[r²SCAN] PbRe4O12 [Im-3m], (310)-oriented surface, another cut: surface formation energy = 1.06 J m-2
[r²SCAN] LiMgB2 [R3m]: net magnetic moment μ = 0.00 μ_B/atom